When the reaction CH3O3S* + H2O → MeSO3H + OH* at a full inhibitor layer of methanesulfonic acid (bound by MeSO3H + OH* → CH3SO3* + H2O; 3.4 per nm²) on a-SiO₂ (4.1 OH/nm²) (lateral cell area 1.45 nm², under 10 Pa of gas) is calculated with transition-state theory on optB88-vdW//r2SCAN+rVV10 (remark: r2SCAN+rVV10 missed its lab check on layers' densities and losses; one patch of a glass that a learned potential made; the slab has a lower form), the Arrhenius parameter Ea for the rate constant from the adsorbed state at 250 °C is 0.93 eV, the log10(k/s⁻¹) from the adsorbed state at 250 °C is 1.7, the log10 kr (reverse reaction, kr in s⁻¹) at 250 °C is 6.1, the Ea for desorption of the gaseous product (Arrhenius, 250 °C) is 0.73 eV, the base-10 logarithm of the product desorption rate constant in s⁻¹ at 250 °C is 10.7 and the decadic logarithm of the reaction probability per incident molecule at 250 °C is -8.6.
When Sb substituting for Si at the Σ11 (113)[1-10] symmetric tilt grain boundary in fluorite CoSi2 (one solute atom per 0.94 nm²) is calculated with r²SCAN (remark: not checked against measurements; the host has moments that may be an artifact; the fracture surfaces are metastable), the change in Griffith work of interfacial separation per solute atom (Rice-Wang, negative if embrittling), solute kept at the site where cleavage finds it is -1.06 eV, the change in ideal work of separation per area, solute remaining where cleavage leaves it is -0.18 J m-2 and the surface segregation energy from a substitutional site in bulk CoSi₂, solute left at its as-cleaved site (negative if bound) is -1.68 eV.
We ran transition-state theory on RPBE//r2SCAN+rVV10 on the etch step (*N)2(*NH)Si(OH) + HF(g) → (*N)2SiF(OH)···*NH2 (HF adding across the Si-N back bond (to *NH), with a neighbouring group of the surface as the proton's relay) on β-Si3N4(0001) with 6.0 OH and 6.0 NH per nm² (1.50 nm² cell) (remark: r2SCAN+rVV10 missed its lab check on barriers; the surface is metastable, as it has a lower form) and found that its log10 of the forward rate per vacant site (s⁻¹) from the gas at a reactant partial pressure of 1 Torr and 25 °C is -18.2, its log10 of the forward rate per vacant site (s⁻¹) from the gas at a reactant partial pressure of 1 Torr and 250 °C is -9.4, its log10 of the forward rate per vacant site (s⁻¹) from the gas at a reactant partial pressure of 1 Torr and 600 °C is -4.8, its log10 of the elementary-step rate constant in s⁻¹ from the adsorbed state at T = 25 °C is -11.0 and its log10 of the elementary-step rate constant in s⁻¹ from the adsorbed state at T = 250 °C is -1.0.
When the tetragonal P42/nmc phase of Hf₀.₅Zr₀.₅O₂ with La (6.25% of cation sites) and Sc (6.25% of cation sites), charge-balanced by vacancies on 3.12% of the O sublattice (fully relaxed Hf₁₄Zr₁₄La₂Sc₂O₆₂ supercell, one special quasi-random structure) is calculated with r²SCAN (remark: the same calculation in r2SCAN+rVV10 missed its lab check; the polar phase is strongly distorted), the energy relative to the polar o-phase (Pca2_1) is 2.8 meV per formula unit.
We ran ωB97M-V//PBE0-D3(BJ) in PySCF on the gas-phase reaction SnI → Sn + I (remark: spin-orbit coupling is treated only roughly) and found that its BDE at 298 K is 239.0 kJ mol⁻¹.
When the coincidence interface of Ir(111) with O-terminated α-quartz SiO2(0001) (matched at 13:4 surface cells, rotated by 13.9°, SiO2 strained by -0.4% and -0.4%) is calculated with r²SCAN (remark: an idealized interface; the partner has distorted), the lowest formation energy of an interfacial Ir vacancy (against bulk Ir) is 0.40 eV and the lowest formation energy of an interfacial Ir interstitial (against bulk Ir) is 0.84 eV.
When an O atom (bonded to 2 Si at 1.67 to 1.68 Å with an angle of 114°; 2.5 Å from the defect's centre; 2.0 Å into the amorphous Si3N4 from the interface) at a Si dangling bond (backed by three N) (charge -1; 2.5 Å into the amorphous Si3N4 from the interface) in a stack of SiO₂-on-Si₃N₄ structure (model no. 2) is calculated with r2SCAN ΔSCF on HSE06 geometries (remark: atoms' shifts narrowly missed their lab check; one small model of the interface; includes this model's interface dipole), the ΔBE(O 1s) vs. the interior mean of defect-free amorphous SiO₂ is -2.00 eV.
We ran r2SCAN on r2SCAN+rVV10 geometries on a surface Ru atom (bonded to H, 6 Al and 4 Ru; 0.1 Å above the adsorbate-free surface's top heavy atom) beside reacted SiH2(NMe2)2 (split into C4H12N2Si (on Al and Ru) and 2 × H (on Ru)) on clean (110)-oriented RuAl surface (adsorbed at an areal density of 1.00/nm²) (remark: other products may be lower) and found that its initial-state Bader charge of Ru (no core hole) is -1.63 e and its final-state Bader charge of Ru, including the core-hole charge is -1.49 e.
When the gas-phase insertion SiHCl3 + SiH2 → SiH2ClSiHCl2 is calculated with transition-state theory with Eckart tunneling on CCSD(T)//ωB97X-D3(BJ) (remark: the same calculation in ωB97M-V missed its lab check on rates; overstated, as the saddle lies below the reactants; may be far slower at low pressure), the log10 rate constant (cm3 molecule-1 s-1, 100 °C, high-P limit) is -12.8, the log10 rate constant (cm3 molecule-1 s-1, 200 °C, high-P limit) is -12.9, the log10 rate constant (cm3 molecule-1 s-1, 300 °C, high-P limit) is -13.0 and the log10 rate constant (cm3 molecule-1 s-1, 400 °C, high-P limit) is -13.0.
We ran HSE06 on arsenic at the nitrogen position (AsN) in gallium(III) nitride and found that its zero-phonon line energy E_ZPL for capture of an electron by the defect with charge +1 is 2.58 eV, its Franck–Condon relaxation energy on electron trapping by the +1 charge state is 0.55 eV, its mean phonon energy ħω for electron capture at q = +1 is 58 meV, its lower-bound estimate of the Huang–Rhys parameter S for electron trapping in charge state +1 is 9.5, its classical ΔEb for nonradiative electron capture at charge +1 is 1.87 eV and its luminescence peak if a centre of charge +1 captures an electron radiatively is 2.03 eV.
We ran LDA on Ca/Hf co-substituted wurtzite AlN with cation-site fractions of 16.7% Ca and 16.7% Hf ((0001) film, biaxial strain ε = +3%, one quasi-random cation arrangement in an Al₃₂Ca₈Hf₈N₄₈ cell) (remark: not checked against measurements) and found that its low-frequency dielectric constant for E ⊥ c, clamped cell is 10.59 and its static dielectric constant parallel to c at constant strain, ε∥^S is 14.44.
When anti-site disordering in titanium disilicide in Fddd, no. 70 (long-range atomic order 0.89, ordered limit 1, random limit 0) is calculated with PBEsol, the theoretical density is 4.12 g/cm^3 and the volume change relative to the perfect crystal with the same number of lattice sites (uncertainty at least 0.5 percentage points) is 1.3 %.
When a Hf atom (bonded to 6 O at 2.06 to 2.33 Å and 1 N at 2.44 Å; 3.4 Å from the defect's centre; 3.4 Å into the amorphous HfO2 from the electrode's outer plane) at C on O's site (in the electrode's outer plane) in a stack of amorphous HfO₂ layer between (001)-oriented TiN electrodes with an additional 5.2 oxygen atoms per square nanometre is calculated with r2SCAN ΔSCF (remark: atoms' shifts narrowly missed their lab check; one small model of the interface; the stack has a lower, rebuilt form; includes a wider rearrangement of the stack; atoms move off their sites; the shift's zero is unsure by a few tenths of an eV; the frozen core made Hf's shifts 21% too large in test molecules), the Hf 4f binding energy minus its average over sites 3 to 5.5 Å from the metal in amorphous HfO₂ without the defect is 0.51 eV.
We ran ωB97M-V//ωB97X-D3(BJ) on gaseous SnH2(NEt2) (name: (diethylamido)dihydridotin) (remark: not checked against measurements) and found that its adiabatic electron affinity (EA_a) is 1.89 eV.
When the reaction Zn-O + H2O → Zn-OH + H-O of one molecule with one Zn-O bond in amorphous InGaZnO4 (mean over 3 typical bonds) is calculated with PBE0-D3(BJ) on r2SCAN+rVV10 geometries (remark: the same calculation in r2SCAN+rVV10 missed its lab check on reaction energies; a learned potential made the glass; the search is unsure in glasses with a metal; many such bonds gave no path; at some sites the attacked bond doesn't fully break; at some sites it includes a lasting rearrangement of the glass), the ΔEr with respect to the isolated gas molecule and the empty glass host (exothermic if < 0) is 0.79 eV.
When the reaction BaCl(g) + e⁻ → Ba⁺(g) + Cl⁻(g) + e⁻ is calculated with B2GP-PLYP-D3(BJ)//ωB97X-D3(BJ) (remark: not checked against measurements), the thermochemical threshold at 0 K is 6.30 eV.